Simulation summary

GGA-PBEsol gives FePtMn2Co2Ni2 in Amm2 (1 + 1 superlattice) a net spin moment of 1.26 μB/atom.
r²SCAN predicts that MnFeCo6Ga4 in Cmmm (2:2 superlattice) has a net spin moment of 0.94 μB/atom.
TASK predicts that GdInO3 in P-3m1 (2 + 2 superlattice) has a net spin moment of 1.40 μB/atom.
TM predicts that Sc2HfTiRu2Co2 in P4mm (1 + 1 superlattice) has a net spin moment of 0.08 μB/atom.
GGA-PBEsol predicts that NaFeF3 in Cmcm has a net spin moment of 0.80 μB/atom.
GGA-PBEsol predicts that K2FeRuO6 in R-3m (2:2 superlattice) has a net spin moment of 0.36 μB/atom.
HISS predicts that PtPdNiAl in Pmmm has a net spin moment of 0.23 μB/atom.
r²SCAN gives TmCd3 in Pm-3m a net spin moment of 0.34 μB/atom.
r²SCAN predicts that ZrMnZn3Cu in R3m has a net spin moment of 0.34 μB/atom.
r²SCAN gives Ni3Pt in I4/mmm a net spin moment of 0.70 μB/atom. Experimentally, Ni0.75Pt0.25 (alloy) has a saturation moment per atom of 0.44 μB.
GGA-PBEsol predicts that NbCoNi4 in F-43m has a net spin moment of 0.30 μB/atom.
DFT-LDA gives MnCo2Sn in Fm-3m a net spin moment of 1.25 μB/atom. In experiments on MnCo2Sn (Fm-3m), the saturation moment per atom is 1.27 μB.
HSE predicts that Ta4MoWFe2 in P4/mmm (1:1 superlattice) has a net spin moment of 0.29 μB/atom.
DFT-LDA gives Pt2Pd2Ni2AlGa in Pmmm (2:2 superlattice) a net spin moment of 0.06 μB/atom.
GGA-PBEsol gives Ti4CrWAl2Ga2 in P2/m (2:2 superlattice) a net spin moment of 0.24 μB/atom.
r²SCAN gives NaTmS2 in R-3m a net spin moment of 0.50 μB/atom.
DFT-LDA predicts that Ta5VAu2 in P-4m2 has a net spin moment of 0.12 μB/atom.
HSE predicts that CeAuGe in P63mc has a net spin moment of 0.34 μB/atom.
r²SCAN predicts that Ta2MoFe in P4/mmm has a net spin moment of 0.24 μB/atom.
r²SCAN predicts that GdTi2Ir2 in I4/mmm has a net spin moment of 1.61 μB/atom.
GGA-PBEsol predicts that Co2Ni3Pt3Al4 in Pc (2 + 2 superlattice) has a net spin moment of 0.21 μB/atom.
r2SCAN-L gives Au2NiRhO4 in R-3m (1 + 1 superlattice) a net spin moment of 0.13 μB/atom.
WC gives Fe2PtPdSiGe in P4mm (1 + 1 superlattice) a net spin moment of 0.60 μB/atom.
r2SCAN0 gives MgMnMo2O8 in P2 (1:1 superlattice) a net spin moment of 0.42 μB/atom.
rMS-RPBEl predicts that K2TiCl5 in P4/mmm has a net spin moment of 0.12 μB/atom.
r²SCAN gives Sc2IrCo in Fm-3m a net spin moment of 0.10 μB/atom.
HSE03 gives SrEu2Bi2 in P-3m1 a net spin moment of 2.80 μB/atom.
WC gives ScTiGa in P4/nmm a net spin moment of 0.09 μB/atom.
GGA-PBEsol predicts that HfTiFe8Zn2 in P-4m2 (1:1 superlattice) (remark: doubtful) has a net spin moment of 0.96 μB/atom.
r2SCAN+SOC predicts that CeAuSi in P63mc has a net spin moment of 0.33 μB/atom.
GGA-PBEsol predicts that GdRuPd in Imma has a net spin moment of 2.34 μB/atom.
GGA-PBEsol gives CsGdSe2 in R-3m a net spin moment of 1.75 μB/atom.